Computed values

| formula | symmetry | case | functional | remark | energy of substitution [eV] |
|---|---|---|---|---|---|
| ferroelectric LiNbO3 | R3c | H substituting for Li, 1 in 14 | PBEsol | doubtful: the cell isn't fully relaxed | 2.3 |
| BaGe7P12 | R-3 | Te substituting for P (site 1 of 2), 1 in 24 | HSE06 | doubtful: it includes the strain energy of another functional's geometry | 1.6 |
| triclinic ordered Hf0.5Zr0.5NbN2 | P-1, triclinic | O_N (next to 1 Hf, 3 Nb and 2 Zr), 1 in 16 | HSE06 | - | -1.2 |
| Ta3Nb5C4 | P3m1 | Hf substituting for Ta (site 1 of 3), 1 in 12 | PET-MAD-S 1.6 (machine-learned potential) | - | -0.1 |
| orthorhombic Cd1 Cu2 Yb5 | Fmmm, orthorhombic | Ta_Yb (3-fold site), 1 in 20 | r2SCAN | doubtful: it includes the strain energy of another functional's geometry | 2.9 |
| monoclinic Ba2 La1 Nb1 O6 | C2/m, monoclinic | Bi_Nb, 1 in 4 | rev-vdW-DF2 | doubtful: it includes the strain energy of another functional's geometry | 6.2 |
| Nb2C | P-3m1 | O substituting for C, 1 in 9 | r2SCAN | - | -2.0 |
| orthorhombic P5 Tl1 | Pmc21, orthorhombic | Si_P (site 4 of 8), 1 in 20 | r2SCAN | - | 1.2 |
| cubic Al16 Ir7 Ti6 | Fm-3m, cubic | Ni_Al (13-fold site), 1 in 16 | r2SCAN | - | 1.4 |
| PdNiIn4 | Fmmm | Zn substituting for In, 1 in 16 | r²SCAN+SOC | doubtful: it includes the strain energy of another functional's geometry | 0.2 |
| tetragonal Ca1 Nb1 Pd6 | P4/mmm, tetragonal | Mg_Ca, 1 in 4 | r²SCAN+SOC | - | 0.2 |
| chalcopyrite CuAlS2 | - | Pb_Al, 1 in 8 | PBEsol | - | 2.9 |
| TaCr2 | Fd-3m | Ru substituting for Cr, 1 in 16 | r2SCAN | - | -0.3 |
| rhombohedral B2 Ca1 O6 Y1 | R-3, rhombohedral | Al_B, 1 in 8 | SCAN | doubtful: it includes the strain energy of another functional's geometry | -0.3 |
| Cu10Sn3 | P63/m | Ag substituting for Cu (site 2 of 4), 1 in 20 | r2SCAN | - | 0.4 |
| orthorhombic Au1 Cu1 | Pmma, orthorhombic | Ga_Au, 1 in 16 | PBEsol | - | -0.3 |
| monoclinic Hf4 N5 Sc1 | C2/m, monoclinic | P_N (site 1 of 3), 1 in 15 | BEEF-vdW | doubtful: it includes the strain energy of another functional's geometry | 3.0 |
| tetragonal Al1 Ca1 Cu2 S4 | I-42m, tetragonal | Ga_Al, 1 in 4 | r2SCAN | - | 1.1 |
| B6C | R-3m | Ga substituting for B (next to 1 C), 1 in 48 | r2SCAN | - | 3.6 |
| hexagonal ordered Cu3In0.5Ga0.5 | P-6m2, hexagonal | Li_Cu (site 1 of 2), 1 in 36 | PET-OMat-S (machine-learned potential) | - | -0.4 |
| stannite-type Cu2ZnSnSe4 | - | Pd_Cu, 1 in 8 | HSE06 | doubtful: it includes the strain energy of another functional's geometry | 1.1 |
| La2AgCu3 | Fmmm | Au substituting for Ag, 1 in 6 | N12 | doubtful: it includes the strain energy of another functional's geometry | -1.0 |
| Sr2CoGe2O7 | P-421m | Ga substituting for Co, 1 in 4 | SOGGA | doubtful: it includes the strain energy of another functional's geometry | -1.8 |
| HfNb2C2 | C2/m | Y substituting for Hf, 1 in 7 | r2SCAN | - | 1.0 |